Cs2AuSb (Cmcm, No. 63) / LAK / me*: 0.63 m_e
Cr2Mn3Al (P4/mmm, No. 123) / PBEsol / volume per atom: 11.1 Å³ per atom
CsKPdI4 (Pmmm, No. 47) / WC / me*: 0.79 m_e
Cu2InGaO4 (C2/m) / r2SCAN-L (remark: doubtful: it includes the strain energy of another functional's geometry) / formation energy from the elements: -1.37 eV atom⁻¹
Li2RbPSe3S (Cm) / r2SCAN+D4 / static dielectric constant ε0: 7.3
Mo2RhAl (P4/mmm, No. 123) / vdW-DF2 / average DOS within approximately ±0.2 eV of the Fermi level: 0.697 states/eV per atom / average vF: 3.200 10⁵ m/s
KNaSbH (P3m1, No. 156) / vdW-DF2 / formation energy from the elements: -0.35 eV atom⁻¹
Sc4InAl3N8 (R3m, No. 160) / PBEsol / lowest Γ-point phonon frequency excluding acoustic modes (imaginary reported as negative): 75.02 cm^-1
In6PAs2Sb3 (P3m1, No. 156) / PET-MAD-S 1.6 (machine-learned potential) / bulk modulus B: 49 GPa
WRh (Pmma, No. 51) / PET-OMAD-S (machine-learned potential) / lowest Γ-point phonon frequency excluding acoustic modes (imaginary reported as negative): 43.04 cm^-1
LaIrGe (P4/nmm) / PBEsol / volume per atom: 21.3 Å³ per atom
Ta3IrNi2 (P4/mmm, No. 123) / PBEsol / volume per atom: 14.5 Å³ per atom
Ni3SeO5 (R3, No. 146) / rVV10 / density ρ: 4.710 g cm⁻³ / average nearest-neighbour interatomic distance: 1.809 Å / a: 6.127 Å / c lattice constant: 10.90 Å / average distance from O to its 3 nearest neighbors: 1.897 Å / average distance from Se to its 3 nearest neighbors: 1.794 Å
BaZn2Si (R-3m, No. 166), fixed BaCu2Si cell / r2SCAN / ρλ figure of merit for basal-plane transport: 12.45 10⁻¹⁶ Ω m² / ρλ product along [001]: 15.35 10⁻¹⁶ Ω m²
NbRh2Zn (Fmmm) / MS1 / calculated energy band gap: 0.00 eV
Sc3Rb2CuO6 (C2/m, No. 12) / HSE06 / average distance from Rb to its 2 nearest neighbors: 2.577 Å